DFT results

Lu2Ge2O7 in C2/m, Cl_O (site 3 of 3), 1 out of 21
functional: PBEsol
substitution energy: 3.57 eV

In2GaSb3 in C2/m, Zn_Ga, 1 out of 4
functional: LDA
remark: doubtful: it includes the strain energy of another functional's geometry
substitution energy: 0.25 eV

PdAu in C2/m, Cu_Au, 1 out of 18
functional: vdW-DF-C09
remark: doubtful: it includes the strain energy of another functional's geometry
substitution energy: 0.02 eV

ZrS in P4/nmm, Pd_Zr, 1 out of 16
functional: r2SCAN
remark: doubtful: the cells may differ in a second way, such as a distortion that only some of them made, so their differences needn't come from the stated change
substitution energy: 1.25 eV

ZrSnSe4 in I-4, Nb substituting for Sn, 1 in 5
functional: r2SCAN+D3(BJ)-ATM
substitution energy: -0.42 eV

HgZn5S4Se2 in P1, Cd substituting for Zn (site 1 of 5), 1 in 10
functional: PET-OMAD-S (machine-learned potential)
substitution energy: 0.41 eV

Sc2CoSnO6 in R3, S substituting for O (site 1 of 2), 1 in 24
functional: HSE06
remark: doubtful: the cell isn't fully relaxed
substitution energy: 3.76 eV

Sn4Ge3Si5 in Pm, Mg_Sn (next to 2 Si and 2 Sn), 1 out of 8
functional: WC
remark: doubtful: it includes the strain energy of another functional's geometry
substitution energy: 0.53 eV

AgGaTe2 in I-42d, W_Ag, 1 out of 8
functional: PBEsol
substitution energy: 3.88 eV

WMo4N5 in P-6m2, P substituting for N (site 3 of 3), 1 in 20
functional: optPBE-vdW
remark: doubtful: it includes the strain energy of another functional's geometry
substitution energy: 1.27 eV

HfPtSi in Pnma, As_Si, 1 out of 8
functional: TM
substitution energy: 0.82 eV

Sc4Ru3Pd in P4/mmm, Ag_Pd, 1 out of 4
functional: HSE06
substitution energy: 1.55 eV

TiSnS4 in I-4, Ga_Ti, 1 out of 5
functional: MACE-MPA-0 (machine-learned potential)
substitution energy: 2.01 eV

Au in C2/m, Cu_Au (site 2 of 2), 1 out of 27
functional: HSE06
remark: doubtful: it includes the strain energy of another functional's geometry
substitution energy: -0.12 eV

In2Al3P2As3 in Cm, S_P (next to 4 Al), 1 out of 6
functional: AM05
remark: doubtful: it includes the strain energy of another functional's geometry
substitution energy: 0.40 eV

Pd2Si in P31m, Co_Pd (4-fold site), 1 out of 18
functional: LDA
remark: doubtful: it includes the strain energy of another functional's geometry
substitution energy: 0.58 eV

tetragonal Fe2B in I4/mcm, Ga_Fe, 1 out of 16
functional: r2SCAN
substitution energy: 1.03 eV

La2Au4GaGe3 in P-4m2, Si_Ga, 1 out of 4
functional: MACE-MPA-0 (machine-learned potential)
substitution energy: 0.28 eV

Ag2ZnSnS4 in I-42m, I_S, 1 out of 16
functional: r2SCAN+D3(BJ)-ATM
substitution energy: 0.96 eV

Ca2Zn7Al in P-4m2, Ta_Ca, 1 out of 8
functional: r2SCAN
substitution energy: 2.59 eV

MnPdNiAu in I-4m2, Li_Ni, 1 out of 8
functional: MACE-MPA-0 (machine-learned potential)
substitution energy: -1.00 eV

Ta3B2 in P4/mbm, Se_B, 1 out of 12
functional: PET-MAD-S 1.6 (machine-learned potential)
substitution energy: 1.93 eV

chalcopyrite AgGaSe2, Re_Ga, 1 out of 8
functional: HSE06
remark: doubtful: it includes the strain energy of another functional's geometry
substitution energy: 3.63 eV

Nb6WIr in Amm2, Sn_Nb (site 1 of 4), 1 out of 24
functional: r2SCAN
substitution energy: 0.56 eV